We ran r2SCAN+rVV10 on the ligand transfer F* + Zn(CH3)2 → CH3* + ZnF(CH3), which hands CH3 to a top Si atom (originally bonded to 3 O and 1 F) on non-crystalline SiO₂ with 4.1 F atoms per square nanometre (1.45 nm² cell) (remark: one patch of a glass that a learned potential made; the surface is metastable, as it has a lower form) and found that its new C–Si bond length in the product is 1.83 Å.

When a C atom (bonded to 3 H and C; one of 9 alike) of intact adsorbed Ta(NtBu)(NEt2)3 on beta-Si₃N₄ (0001) (clean surface) (coverage 0.67 per nm²) is calculated with PBEsol ΔSCF on r2SCAN+rVV10 geometries (remark: its lab check passed, but had no case like this; the surface is metastable, as it has a lower form), the C 1s BE (vs. E_vac of the adsorbate-free surface, one-point calibration to experiment) is 290.63 eV.

When the aqueous cleavage of the Si-Si bond of SiF2-Si on an edge of a ten-atom cage cut from silicon and capped with H, as on a (100) face (a cluster model of silicon) by NH2O⁻ (3 further explicit waters, etchant at 1 mol/L, associative path) is calculated with ωB97M-V/SMD//B3LYP-D4 (remark: this method missed its lab check), the Δ‡G at 25 °C (greatest increase from the reactants or any preceding local minimum) is 31.6 kJ/mol and the log10 k (Eyring, per bond, k in s⁻¹, 25 °C, 1 M etchant) is 7.3.

We ran r2SCAN+rVV10 on a surface Hf atom (bonded to 6 O, and to N of the adsorbate; 3.0 Å below the adsorbate-free surface's top heavy atom) beside the adsorbed product of the step O-Hf(NMe2)3* + H2O → O-Hf(NMe2)2(OH)* + HNMe2 (earlier: Hf(NMe2)4 binds at O-H and loses NMe2 as HNMe2) on am-HfO₂ with a surface OH concentration of 6.7 per nm² (coverage 0.84 per nm²) (remark: one small patch, and a learned potential made the glass; the product may have lower forms) and found that its distance from Hf to its nearest bonded O neighbour is 2.06 Å, its maximum bond distance r_max(Hf–O) is 2.27 Å and its surface–adsorbate Hf–N bond length is 2.30 Å.

When the third transition state in the aqueous cleavage of the Si-N bond of Si(NH2)3-N(SiH3)2 (a cluster model of silicon nitride) by water (helped by acetic acid) (3 further explicit waters, etchant at 1 mol/L, associative path; at this point: H transfer) is calculated with ωB97M-V/SMD//B3LYP-D4, the Wiberg bond order (WBO) of the silicon–nitrogen bond to the leaving group is 0.49, the IAO charge on the central Si atom is 1.70 e and the IAO charge on the leaving N is -1.22 e.

We ran HISS on a Ca–vacancy defect pair (Ca_Al–V_Al) in wurtzite aluminum nitride (net spin 1 μB at charge +1 and 0 μB at charge 0) (remark: the same atoms are lower as another defect; such barriers missed their lab check, and real ones can be far lower) and found that its Marcus hole-capture barrier, q = 0 is 0.26 eV.

We ran r2SCAN on B on Si's site next to Ga on Si's site in 4H-SiC (P63mc) (4H polytype, charge 0, on the Si site with 4 C at 1.89 to 1.90 Å, atom: Ga with 4 C at 1.97 to 2.15 Å, part of the defect) and found that its QTAIM atomic charge of Ga in the ground state is 1.22 e.

When the reaction Hf* + 4 F* + 2 PMe3(g) → Hf vacancy + HfF4(PMe3)2(g) at a top Hf atom (originally bonded to 6 F) on HfOF₂ (amorphous) (1.39 nm² cell) is calculated with r2SCAN+rVV10 (remark: not checked against measurements; one site of one small amorphous model), the total reaction energy per atom removed is 1.17 eV.

We ran RPBE//rev-vdW-DF2 on the surface step SiI₃OC(CH₃)(CHC(CH₃)(O))* → SiI₂OC(CH₃)(CHC(CH₃)(O))* + I* on the Co/Si-terminated CoSi₂(110) surface (remark: the saddle has no imaginary mode on a rigid slab) and found that its E_a,app (from the gas-phase reactant) is 0.60 eV.

When the gas-phase ligand exchange Ta(CH3)3Cl2 + Zn(C2H5)2 → Ta(C2H5)(CH3)2Cl2 + Zn(C2H5)(CH3) is calculated with ωB97X-D3(BJ), the ΔS_TS (298 K, 1 bar, singlet, step 2 of 2, vs. separated reactants) is -206.6 J/(mol K) and the ΔZPE‡ relative to separated reactants (singlet path, step 2 of 2) is 6.9 kJ/mol.

We ran RPBE + harmonic transition-state theory on rescaled r2SCAN geometries and vibrations on Cl migration by the interstitial mechanism in WN (Pm-3m) (at rest Cl takes a site of N and pushes that atom out, under 1 bar of Cl2, as if the solution stayed dilute and no compound formed) (remark: not checked against measurements; the lowest interstitial has a host atom off its site, which may take a high barrier to reach; in the undisturbed crystal it would dissolve less, bind to vacancies much more strongly and perhaps move faster; one saddle of the network is mostly a move of host atoms, with an assumed prefactor; a lower path may have been missed) and found that its common logarithm of the permeability coefficient in atoms per metre per second at 100 °C is -101.1, its common logarithm of the permeability coefficient in atoms per metre per second at 400 °C is -48.5 and its common logarithm of the permeability coefficient in atoms per metre per second at 800 °C is -24.1.

When a 4-atom Sn nanocluster on a single-layer 1T-PtSe₂ nanosheet (lowest form found, unreacted with the surface) is calculated with HSE06+D3(BJ)//r2SCAN+rVV10 (remark: the same calculation in r2SCAN+rVV10 missed its lab check; the program warned about an electronic state), the average adatom–adatom binding energy per atom of the cluster, isolated-adatom reference (positive = attractive) is 1.09 eV, the binding energy per atom relative to free atoms (positive = bound) is 2.76 eV and the energy to split into supported clusters of 2 and 2 atoms is 1.88 eV.